Simulation summary

Pd2CoNiSn8 (I4/mmm) / r2SCAN meta-GGA (remark: doubtful) / excess enthalpy over a mechanical mixture of P4/mmm PdNiSn4 and P4/mmm PdCoSn4 2.829 meV per atom